NbZrO$_4$ [P4/mmm, tetragonal]; DFT-PBE; formation energy: -2.8 eV per atom
PtAl2 [P4/mmm]; rev-vdW-DF2; density of states within about 0.2 eV of the Fermi level: 0.416 states/eV per atom; mean Fermi velocity: 7.958 10⁵ m/s
Ruddlesden-Popper SnBa$_2$O$_4$ [I4/mmm, tetragonal], ε$_{biax}$ = -1.2% in the (001) plane; DFT-PBE; energy relative to the unstrained cell: 2.943 meV/atom; mean in-plane stress, positive in tension: -2.242 GPa
ZnCaO$_2$ [I4$_1$/amd, tetragonal]; optB88-vdW (remark: without LO-TO splitting); highest zone-center phonon frequency: 499 cm⁻¹
Zn$_3$NiKF$_9$ [P$\bar{6}$c2, hexagonal]; PBE+U; formation energy: -2.6 eV per atom
1T-HfS2 [P-3m1], +2.25% shear strain between [1-100] and [0001]; DFT (LDA); energy relative to the unstrained cell: 0.400 meV/atom; shear stress: 0.267 GPa
Sr$_2$N [R$\bar{3}$m, rhombohedral], using the Ba$_2$N cell parameters; r2SCAN+rVV10; calculated band gap: 0.0 eV
Al$_2$ScTiO$_6$ [R3, rhombohedral]; SevenNet-0 (machine-learned potential); bulk modulus: 185 GPa
TiReS$_2$Se$_2$ [P3m1, trigonal], at a pressure of 1.5 GPa; DFT (LDA); density of states within about 0.2 eV of the Fermi level: 0.773 states/eV per atom
BiO$_2$ [P4$_2$/mnm, tetragonal]; TPSS; density of states within about 0.2 eV of the Fermi level: 0.370 states/eV per atom
Sc$_2$AgNaTe$_2$Se$_2$ [P4/mmm, tetragonal]; LAK; volume: 25 Å³ per atom
Co$_2$Cu$_2$AsSb [P4mm, tetragonal]; DFT-PBEsol; density of states within about 0.2 eV of the Fermi level: 0.824 states/eV per atom; largest spin moment on one atom: 0.015 μB
orthorhombic ZnGeN$_2$, -1.5% (100) biaxial strain, out-of-plane dimension fixed; DFT-PBE; energy relative to the unstrained cell: 7.566 meV/atom; mean in-plane stress, positive in tension: -6.487 GPa
ZrHfO$_4$ [R$\bar{3}$m, rhombohedral]; vdW-DF (remark: doubtful: it includes the strain energy of another functional's geometry); formation energy: -3.6 eV per atom
Al$_4$PAs$_2$Sb [Amm2, orthorhombic]; SevenNet-l3i5+D3(BJ) (machine-learned potential); formation energy: -0.3 eV per atom
zinc-blende MgSe [F-43m]; r2SCAN+D4; volume: 26 Å³ per atom
InAl2N3 [Cmc21]; DFT-PBEsol; volume: 12 Å³ per atom
hexagonal Cu1 N2 Si1 [P-6m2, no. 187]; DFT (LDA); formation energy: 0.0 eV per atom
monoclinic BiBa$_2$SbO$_6$; HSE06@PBE (remark: doubtful: the step to a band edge, which was taken from another method's bands, may not hold here); calculated band gap: 2.9 eV
Ag3InGa2C3 [P-62m]; DFT-PBE (remark: doubtful: it includes the strain energy of another functional's geometry); formation energy: 0.6 eV per atom
TiHfN [Cmmm, orthorhombic], +2.4% strain applied along the [001] axis; PET-OMat-S (machine-learned potential); energy relative to the unstrained cell: 8.345 meV/atom; uniaxial stress, positive in tension: 7.812 GPa
PbSnPt$_5$ [P4/mmm, tetragonal]; DFT-PBE; formation energy: -0.2 eV per atom
Ag2ClBr [R-3m], -1.5% biaxial strain in the (0001) plane; DFT-PBE; strain normal to the (0001) plane: 2.183 %
MgI$_2$, 2D slab; DFT-r2SCAN; mean electron effective mass: 0.40 electron masses